| crystal | space group | case | theory | remark | result |
|---|---|---|---|---|---|
| RhGe | Pnma | - | AM05 | - | mean density of states in a window of roughly ±0.2 eV centred on EF 0.492 states/eV per atom |
| Y2MgC2(11-20) surface | P-6m2 | 3.7 Å thick film | LDA | - | mean density of states in a window of roughly ±0.2 eV centred on EF 0.534 states/eV per atom |
| SnIn3Au2(11-20) surface | R3m | 9.3 Å thick film | PBEsol | - | mean density of states in a window of roughly ±0.2 eV centred on EF 0.470 states/eV per atom |
| Ta2AsP | P-6m2 | (11-20) surface, 6.6 Å film | revPBE | doubtful | mean density of states in a window of roughly ±0.2 eV centred on EF 0.227 states/eV per atom |
| GaW4S8(001) surface | F-43m | 9.8 Å thick film | PBEsol | - | mean density of states in a window of roughly ±0.2 eV centred on EF 0.365 states/eV per atom |
| rhombohedral Bi(11-20) surface | R-3m | 9.2 Å thick film | PBE | doubtful | mean density of states in a window of roughly ±0.2 eV centred on EF 0.245 states/eV per atom |
| TiTa3(010) surface | Cmmm | 7.0 Å thick film | LDA | - | mean density of states in a window of roughly ±0.2 eV centred on EF 1.645 states/eV per atom |
| VNb | - | thin (100)-oriented layer, around 8 angstroms thick, outermost vanadium swapped out for chromium | LDA | - | mean density of states in a window of roughly ±0.2 eV centred on EF 1.204 states/eV per atom; spin polarization near EF 19.68 %; maximum local spin moment 1.683 μ_B |
| MoTaGe2Si2 | - | thin (100)-oriented layer, thickness: approx. 8 Å, indexing: ordered cell, substitution: Ti for outermost Ge | PBE | - | mean density of states in a window of roughly ±0.2 eV centred on EF 0.668 states/eV per atom |
| TiTaCN | R3m | (11-20) surface, 7.7 Å film | r²SCAN | - | mean density of states in a window of roughly ±0.2 eV centred on EF 0.379 states/eV per atom |
| TaHfSSe3 | Cm | 2D sheet, 2L | r2SCAN+D3(BJ) | - | mean density of states in a window of roughly ±0.2 eV centred on EF 0.326 states/eV per atom |
| TaP4(101) surface | P4/mmm | 5.4 Å thick film | PBEsol | - | mean density of states in a window of roughly ±0.2 eV centred on EF 0.453 states/eV per atom |